Simulation summary

compound & system & functional & remark & result \\
\hline
Ge–Ge bond scission by HF$_{2}$⁻ in water for the germanium model cluster Ge(GeH$_{3}$)(OH)$_{2}$–GeH$_{3}$ & 3 further explicit waters, etchant at 1 mol/L, an alternative to the lowest path found, associative path & ωB97M-V/C-PCM//B3LYP-D4 & this method missed its lab check; ωB97M-V's barriers for Ge and SiGe are far above those from measured etch rates & Gibbs energy barrier at 25 °C (largest rise from the reactants or any minimum reached first) 108.3 kJ/mol \\
breaking of the Si-O bond of Si(OH)$_{2}$-O in ring Si(OH)$_{2}$O(SiH$_{2}$O) (strained SiO$_{2}$ cluster) by water, with NH$_{3}$ assisting, in aqueous solution & 3 further explicit waters, etchant at 1 mol/L, associative path & r2SCAN-D4/SMD//B3LYP-D4 & this method missed its lab check & Gibbs energy barrier at 25 °C (largest rise from the reactants or any minimum reached first) 20.7 kJ/mol; log10 of the Eyring rate per bond in s⁻¹ (25 °C, 1 mol/L of etchant) 9.2 \\
aqueous cleavage of the Si-Si bond of SiF3-SiH2PH2 (a cluster model of phosphorus-doped silicon) by water & 3 further explicit waters, in pure water, associative path & r2SCAN-D4/SMD//B3LYP-D4 & this method missed its lab check & Gibbs energy barrier at 25 °C (largest rise from the reactants or any minimum reached first) 81.8 kJ/mol; log10 of the Eyring rate per bond in s⁻¹ (25 °C, in pure water) -1.5 \\
the aqueous cleavage of the Sc-N bond of ScF2(H2O)-NHSc(OH)2(H2O) (a cluster model of ScN) by H2O2 (keeping its O-O bond) & 3 further explicit waters, etchant at 1 mol/L, an alternative to the lowest path found, a path on which the metal first binds the new group & LC-ωPBE-D3(BJ)/SMD//B3LYP-D4 & this method missed its lab check; the metal has fewer neighbors than in many solids, so may react far more easily than its film; the metal may hold too few waters; ωB97M-V's barriers on metals are below measured ones; forms with a further bridge, which can be much lower, were left out & Gibbs energy barrier at 25 °C (largest rise from the reactants or any minimum reached first) 55.0 kJ/mol \\
WO$_{2}$(OH)-NHWO$_{2}$OH + HCl reaction in water (W–N cleavage, cluster model of an oxidized W nitride surface) & 3 further explicit waters, etchant at 1 mol/L, its parts already together, a path on which the metal first binds the new group & PBE0-D3(BJ)/SMD//B3LYP-D4 & this method missed its lab check; the metal has fewer neighbors than in many solids, so may react far more easily than its film; the metal may hold too few waters; ωB97M-V's barriers on metals are below measured ones; forms with a further bridge, which can be much lower, were left out & Gibbs energy barrier at 25 °C (largest rise from the reactants or any minimum reached first) 22.3 kJ/mol; log10 of the Eyring rate per bond in s⁻¹ (25 °C, 1 mol/L of preassociated etchant) 8.9 \\
aqueous Ge(OH)$_{3}$-OGe(OH)$_{3}$ + HF reaction (Ge–O cleavage, GeO$_{2}$ cluster model) & 2 further explicit waters, etchant at 1 mol/L, associative path & ωB97M-V/C-PCM//B3LYP-D4 & this method missed its lab check & Gibbs energy barrier at 25 °C (largest rise from the reactants or any minimum reached first) 47.9 kJ/mol; log10 of the Eyring rate per bond in s⁻¹ (25 °C, 1 mol/L of etchant) 4.4 \\
silicon oxidation by aqueous H$_{2}$SO$_{5}$ in the cluster approximation (Si-Si bond of SiHF$_{2}$-SiH$_{3}$) & 3 further explicit waters, etchant at 1 mol/L, its parts already together, multistep oxidation & LC-ωPBE-D3(BJ)/SMD//B3LYP-D4 & this method missed its lab check & Gibbs energy barrier at 25 °C (largest rise from the reactants or any minimum reached first) 83.5 kJ/mol; log10 of the Eyring rate per bond in s⁻¹ (25 °C, 1 mol/L of preassociated etchant) -1.8 \\
aqueous In(OH)$_{2}$(H$_{2}$O)-SbH$_{2}$ + HBr reaction (In–Sb cleavage, InSb cluster model) & 3 further explicit waters, etchant at 1 mol/L, its parts already together, an alternative to the lowest path found, a path on which the metal first binds the new group & PBE0-D3(BJ)/SMD//B3LYP-D4 & this method missed its lab check; the metal has fewer neighbors than in many solids, so may react far more easily than its film; the metal may hold too few waters; ωB97M-V's barriers on metals are below measured ones & Gibbs energy barrier at 25 °C (largest rise from the reactants or any minimum reached first) 137.5 kJ/mol \\
HF$_{2}$⁻-induced Si–C bond scission in Si(OH)$_{3}$–CH$_{3}$ (low-k OSG cluster model) in aqueous solution & 4 further explicit waters, etchant at 1 mol/L, an alternative to the lowest path found, direct path with no adduct & ωB97M-V/SMD//B3LYP-D4 & this method missed its lab check & Gibbs energy barrier at 25 °C (largest rise from the reactants or any minimum reached first) 159.2 kJ/mol \\
aqueous hydrolysis of the Si-O bond of the silicon cluster model Si(SiH$_{3}$)$_{3}$-OH & 3 further explicit waters, in pure water, associative path & ωB97M-V/C-PCM//B3LYP-D4 & this method missed its lab check & Gibbs energy barrier at 25 °C (largest rise from the reactants or any minimum reached first) 107.9 kJ/mol; log10 of the Eyring rate per bond in s⁻¹ (25 °C, in pure water) -6.1 \\
the aqueous cleavage of the Al-O bond of Al(OH)2(H2O)-OSi(OH)3 (a cluster model of a silicate of Al) by H2PO4⁻ & 3 further explicit waters, etchant at 1 mol/L, an alternative to the lowest path found, a path on which the metal first binds the new group & LC-ωPBE-D3(BJ)/SMD//B3LYP-D4 & this method missed its lab check; the metal has fewer neighbors than in many solids, so may react far more easily than its film; the metal may hold too few waters; ωB97M-V's barriers on metals are below measured ones; forms with a further bridge, which can be much lower, were left out & Gibbs energy barrier at 25 °C (largest rise from the reactants or any minimum reached first) 43.5 kJ/mol \\
Si–Si bond-breaking reaction in H2O solution between the NH$_{2}$O⁻ anion and a corner SiF-Si unit of the H-saturated Si10 cage representing a silicon (111) facet & 3 further explicit waters, etchant at 1 mol/L, an alternative to the lowest path found, associative path & PBE0-D3(BJ)/SMD//B3LYP-D4 & this method missed its lab check; rough, as a constrained structure stands in for a saddle & Gibbs energy barrier at 25 °C (largest rise from the reactants or any minimum reached first) 54.6 kJ/mol \\
water attack on cluster-modeled AlN (AlCl2(H2O)-NH2) with Al-N bond rupture in aqueous solution & hydrolysis in pure H₂O, 3 explicit waters in addition to the reactants & r2SCAN-D4/SMD//B3LYP-D4 & this method missed its lab check; the metal has fewer neighbors than in many solids, so may react far more easily than its film; the metal may hold too few waters; ωB97M-V's barriers on metals are below measured ones & Gibbs energy barrier at 25 °C (largest rise from the reactants or any minimum reached first) 35.4 kJ/mol; log10 of the Eyring rate per bond in s⁻¹ (25 °C, in pure water) 6.6 \\
aqueous-phase attack of the H$_{2}$PO$_{4}$⁻ ion that cleaves the Si–N bond of Si(NHSiH$_{3}$)$_{2}$(NH$_{2}$)-NH$_{2}$ (a cluster representing silicon nitride) & 3 further explicit waters, etchant at 1 mol/L, an alternative to the lowest path found, associative path & LC-ωPBE-D3(BJ)/SMD//B3LYP-D4 & this method missed its lab check; ωB97M-V's Si-N barriers are far below those from measured etch rates & Gibbs energy barrier at 25 °C (largest rise from the reactants or any minimum reached first) 27.3 kJ/mol \\
Ge–N hydrolysis step in wet etching of surface-oxidized germanium nitride by pure water (GeF$_{3}$-NH$_{2}$ cluster) & 3 further explicit waters, in pure water, associative path & PBE0-D3(BJ)/SMD//B3LYP-D4 & this method missed its lab check & Gibbs energy barrier at 25 °C (largest rise from the reactants or any minimum reached first) 75.8 kJ/mol; log10 of the Eyring rate per bond in s⁻¹ (25 °C, in pure water) -0.5 \\
H$_{3}$O⁺-mediated Si–N hydrolysis in the SiN_x cluster model Si(NH$_{2}$)$_{2}$(OH)-NHSiH$_{3}$ in aqueous acid & 1 further explicit water, etchant at 1 mol/L, associative path & LC-ωPBE-D3(BJ)/SMD//B3LYP-D4 & this method missed its lab check; probably overstates the barrier, as another protonated group would leave first; with so few waters the barrier may be far off; ωB97M-V's Si-N barriers are far below those from measured etch rates & Gibbs energy barrier at 25 °C (largest rise from the reactants or any minimum reached first) 92.4 kJ/mol; log10 of the Eyring rate per bond in s⁻¹ (25 °C, 1 mol/L of etchant) -3.4 \\
aqueous HF-assisted peracetic acid oxidation of the Ge-H bond of GeH$_{2}$(SiH$_{3}$)-H, a cluster model for SiGe & 3 further explicit waters, etchant at 1 mol/L, its parts already together, one-step oxidation & PBE0-D3(BJ)/SMD//B3LYP-D4 & this method missed its lab check; B3LYP-D4 and ωB97M-V disagree, so the saddle may be misplaced; ωB97M-V's barriers for Ge and SiGe are far above those from measured etch rates & Gibbs energy barrier at 25 °C (largest rise from the reactants or any minimum reached first) 100.0 kJ/mol; log10 of the Eyring rate per bond in s⁻¹ (25 °C, 1 mol/L of preassociated etchant) -4.7 \\
HF$_{2}$⁻-induced rupture of the Si–Si bond in the model SiGe cluster SiF$_{3}$-Si(SiH$_{3}$)(GeH$_{3}$)$_{2}$ in water & 3 further explicit waters, etchant at 1 mol/L, associative path & ωB97M-V/C-PCM//B3LYP-D4 & this method missed its lab check; a lower path may exist & Gibbs energy barrier at 25 °C (largest rise from the reactants or any minimum reached first) 40.9 kJ/mol; log10 of the Eyring rate per bond in s⁻¹ (25 °C, 1 mol/L of etchant) 5.6 \\
oxidation of the Ge-Si linkage of the cluster GeH(SiH$_{3}$)(OH)-SiH$_{3}$, modelling SiGe, by aqueous CH₃COOOH in the presence of HF & 3 further explicit waters, etchant at 1 mol/L, its parts already together, an alternative to the lowest path found, multistep oxidation & ωB97M-V/C-PCM//B3LYP-D4 & this method missed its lab check; ωB97M-V's barriers for Ge and SiGe are far above those from measured etch rates & Gibbs energy barrier at 25 °C (largest rise from the reactants or any minimum reached first) 83.5 kJ/mol \\
reaction of H$_{2}$O$_{2}$ with Ti(OH)$_{3}$–OTi(OH)$_{3}$ (model compound for TiO$_{2}$) in water that cleaves the Ti–O linkage but not the reagent's O–O bond & 3 further explicit waters, etchant at 1 mol/L, a path on which the metal first binds the new group & ωB97M-V/SMD//B3LYP-D4 & this method missed its lab check; the metal has fewer neighbors than in many solids, so may react far more easily than its film; the metal may hold too few waters; ωB97M-V's barriers on metals are below measured ones; forms with a further bridge, which can be much lower, were left out & Gibbs energy barrier at 25 °C (largest rise from the reactants or any minimum reached first) 47.0 kJ/mol; log10 of the Eyring rate per bond in s⁻¹ (25 °C, 1 mol/L of etchant) 4.6 \\
hydrolysis of the Si–O bond in SiF$_{3}$-OTi(OH)$_{3}$ (titanium silicate cluster model) by water in aqueous solution & 3 further explicit waters, in pure water, an alternative to the lowest path found, associative path & ωB97M-V/SMD//B3LYP-D4 & this method missed its lab check; the metal has fewer neighbors than in many solids, so may react far more easily than its film; the metal may hold too few waters; forms with a further bridge, which can be much lower, were left out & Gibbs energy barrier at 25 °C (largest rise from the reactants or any minimum reached first) 54.0 kJ/mol \\
aqueous cleavage of the Si-H bond of Si(OSiH3)(SiH3)2-H (a cluster model of silicon's native oxide) by F⁻ with NH4⁺ & 3 further explicit waters, etchant at 1 mol/L, its parts already together, associative path & ωB97M-V/C-PCM//B3LYP-D4 & this method missed its lab check & Gibbs energy barrier at 25 °C (largest rise from the reactants or any minimum reached first) 76.8 kJ/mol; log10 of the Eyring rate per bond in s⁻¹ (25 °C, 1 mol/L of preassociated etchant) -0.7 \\
aqueous scission of the Si-Si bond in Si(OH)$_{2}$-Si by water, assisted by NH$_{3}$, on the edge of a 10-atom silicon cage terminated with H, a cluster model of Si (100) & 3 further explicit waters, etchant at 1 mol/L, associative path & LC-ωPBE-D3(BJ)/SMD//B3LYP-D4 & this method missed its lab check & Gibbs energy barrier at 25 °C (largest rise from the reactants or any minimum reached first) 49.8 kJ/mol; log10 of the Eyring rate per bond in s⁻¹ (25 °C, 1 mol/L of etchant) 4.1 \\
the aqueous cleavage of the Si-O bond of Si(OH)2F-OSi(OH)3 (a cluster model of SiO2) by HF2⁻ & 6 further explicit waters, etchant at 1 mol/L, associative path & LC-ωPBE-D3(BJ)/SMD//B3LYP-D4 & this method missed its lab check & Gibbs energy barrier at 25 °C (largest rise from the reactants or any minimum reached first) 43.7 kJ/mol; log10 of the Eyring rate per bond in s⁻¹ (25 °C, 1 mol/L of etchant) 5.1 \\
Ge–O cleavage reaction GeF$_{3}$–OSi(OH)$_{3}$ + H$_{2}$O$_{2}$ in water (germanium silicate cluster model, O–O bond unbroken) & 3 further explicit waters, etchant at 1 mol/L, associative path & ωB97M-V/C-PCM//B3LYP-D4 & this method missed its lab check; counts from a minimum that may not be reached & Gibbs energy barrier at 25 °C (largest rise from the reactants or any minimum reached first, even off the path) 49.1 kJ/mol; log10 of the Eyring rate per bond in s⁻¹ (25 °C, 1 mol/L of etchant) 4.2 \\
NH$_{3}$-facilitated water attack on cluster-modeled SiGe (Si(OH)$_{3}$-GeH$_{3}$) with Si-Ge bond rupture in an aqueous medium & 3 further explicit waters, etchant at 1 mol/L, associative path & PBE0-D3(BJ)/SMD//B3LYP-D4 & this method missed its lab check; ωB97M-V's barriers for Ge and SiGe are far above those from measured etch rates & Gibbs energy barrier at 25 °C (largest rise from the reactants or any minimum reached first) 61.7 kJ/mol; log10 of the Eyring rate per bond in s⁻¹ (25 °C, 1 mol/L of etchant) 2.0 \\
Ge–H bond of Ge(SiH$_{3}$)$_{3}$–H, a SiGe cluster model, cleaved by acid hydrolysis with H$_{3}$O⁺ in water & 3 further explicit waters, etchant at 1 mol/L, direct path with no adduct & LC-ωPBE-D3(BJ)/SMD//B3LYP-D4 & this method missed its lab check; ωB97M-V's barriers for Ge and SiGe are far above those from measured etch rates & Gibbs energy barrier at 25 °C (largest rise from the reactants or any minimum reached first) 156.5 kJ/mol; log10 of the Eyring rate per bond in s⁻¹ (25 °C, 1 mol/L of etchant) -14.6 \\
solution-phase (aqueous) cleavage of Si-O in Si(OH)$_{3}$-OH by the OH⁻ ion & no further explicit waters, etchant at 1 mol/L, associative path & DLPNO-CCSD(T)/CBS//B3LYP-D4 plus ωB97M-V/SMD solvation & this method missed its lab check; with so few waters the barrier may be far off & Gibbs energy barrier at 25 °C (largest rise from the reactants or any minimum reached first) 58.5 kJ/mol; log10 of the Eyring rate per bond in s⁻¹ (25 °C, 1 mol/L of etchant) 2.5 \\
aqueous AlF$_{2}$(H$_{2}$O)-OAl(OH)$_{2}$(H$_{2}$O) + H$_{3}$PO$_{4}$ reaction (Al–O cleavage, Al$_{2}$O$_{3}$ cluster model) & 3 further explicit waters, etchant at 1 mol/L, a path on which the metal first binds the new group & ωB97M-V/C-PCM//B3LYP-D4 & this method missed its lab check; the metal has fewer neighbors than in many solids, so may react far more easily than its film; the metal may hold too few waters; ωB97M-V's barriers on metals are below measured ones; forms with a further bridge, which can be much lower, were left out & Gibbs energy barrier at 25 °C (largest rise from the reactants or any minimum reached first) 37.6 kJ/mol; log10 of the Eyring rate per bond in s⁻¹ (25 °C, 1 mol/L of etchant) 6.2 \\
wet-chemical scission of the zirconium silicate model compound SiF$_{3}$–OZr(OH)$_{3}$ at its Si–O linkage by F⁻ in aqueous medium & 3 further explicit waters, etchant at 1 mol/L, associative path & PBE0-D3(BJ)/SMD//B3LYP-D4 & this method missed its lab check; the metal has fewer neighbors than in many solids, so may react far more easily than its film; the metal may hold too few waters; forms with a further bridge, which can be much lower, were left out & Gibbs energy barrier at 25 °C (largest rise from the reactants or any minimum reached first) 38.8 kJ/mol; log10 of the Eyring rate per bond in s⁻¹ (25 °C, 1 mol/L of etchant) 6.0 \\
Sc-O hydrolysis step in acidic wet etching of Sc$_{2}$O$_{3}$ (modeled by the ScF$_{2}$(H$_{2}$O)-OSc(OH)$_{2}$(H$_{2}$O) cluster) with aqueous H$_{3}$O⁺ & 3 further explicit waters, etchant at 1 mol/L, hydrolysis & ωB97M-V/SMD//B3LYP-D4 & this method missed its lab check; the metal has fewer neighbors than in many solids, so may react far more easily than its film; the metal may hold too few waters; ωB97M-V's barriers on metals are below measured ones; forms with a further bridge, which can be much lower, were left out & Gibbs energy barrier at 25 °C (largest rise from the reactants or any minimum reached first) 50.4 kJ/mol; log10 of the Eyring rate per bond in s⁻¹ (25 °C, 1 mol/L of etchant) 4.0 \\
Si–C bond breaking by HF molecules in aqueous solution for SiF$_{3}$–CH$_{2}$NH$_{2}$, a cluster model of an unexposed or plasma-treated low-k dielectric film & 3 further explicit waters, etchant at 1 mol/L, associative path & LC-ωPBE-D3(BJ)/SMD//B3LYP-D4 & this method missed its lab check & Gibbs energy barrier at 25 °C (largest rise from the reactants or any minimum reached first, even off the path) 119.8 kJ/mol; log10 of the Eyring rate per bond in s⁻¹ (25 °C, 1 mol/L of etchant) -8.2 \\